DFT results

With r2SCAN, we obtain for C14 Laves phase Fe2Ta a one-dimensional r.m.s. amplitude of vibration of tantalum atoms at 0 K of 0.030 Å and a one-dimensional r.m.s. amplitude of vibration of iron atoms at 0 K of 0.038 Å.